Calculated properties

When CdHg$_2$ZnS$_2$Se$_2$ [Pmm2] is calculated with r2SCAN, the mixing energy relative to Cd$_3$ZnS$_2$Se$_2$ and Hg$_3$ZnS$_2$Se$_2$ in the Pmm2 structure is 1.022 meV/atom.